Simulation summary

formula  space group  system  functional  remark  result
a-In-Ga-O (cation ratio In:Ga = 3:1)  -  O atom (bonded to 3 In; 3.97 Å from the defect) at an O vacancy (charge +2; the missing O was bonded to 4 In and 1 Ga; nearest metals Ga at 2.2 Å, In at 2.2 Å, In at 2.4 Å, In at 2.5 Å and In at 2.6 Å)  HSE06 on r²SCAN geometries  such values missed their lab check; a learned potential made the glass; includes a lasting rearrangement of the glass  ¹⁷O QCC (C_Q) 5.91 MHz
periodic bulk crystal of YF$_{3}$  Pnma  etch reaction YF3(s) + 2 H(Me2amd)(g) → YF(Me2amd)2(g) + 2 HF(g) (Me2amd = N,N'-dimethylacetamidinate)  HSE06-D3(BJ)//r²SCAN+rVV10  only r2SCAN+rVV10 has a lab check's verdict  energy of the overall reaction per atom removed 4.79 eV
amorphous In-Ga-Zn oxide (In:Ga:Zn = 3:1:2)  -  O atom (bonded to 2 In, 1 Ga and 1 Zn at 1.86 to 2.24 Å), defect-free, quenched sample 1  HSE06 on r²SCAN geometries  such values missed their lab check; a learned potential made the glass  ¹⁷O QCC (C_Q) 1.51 MHz
O interstitial near the amorphous Al$_{2}$O$_{3}$/amorphous InGa$_{3}$Zn$_{2}$O$_{8}$ interface  -  0.9 Å into the amorphous InGa3Zn2O8 from interface 2, bonded to 1 Al + 1 In + 1 O at charge +2, bonded to 1 Ga + 1 In + 1 Zn at charge -2  HSE06  one site in one model; the defect moves or rebonds away from this site; its depth differs with its charge  spin-only total magnetic moment of the supercell, charge state -1 1 Bohr magnetons; shortest bond length of the O atom, to Ga, charge state -1 1.886 angstrom; intrinsic atomic orbital (IAO) partial charge of O in charge state -1 -0.88 e; largest atomic Hirshfeld spin population, on O, charge state -1 0.48 Bohr magnetons